Simulation summary

| Formula | System | Method | Rh-C distance in the transition state (breaking bond) [Å] | Magnitude of the transition state's imaginary frequency (rigid slab) [cm-1] | Net Bader charge on the adsorbate in the transition state [e] | Zero-point correction to the forward barrier [eV] |
|---|---|---|---|---|---|---|
| reaction Rh(hfac)(CO)* → Rh(hfac)* + CO* on Rh(100) | hfac: hexafluoroacetylacetonate | rev-vdW-DF2 | 2.78 | 103 | -1.07 | -0.02 |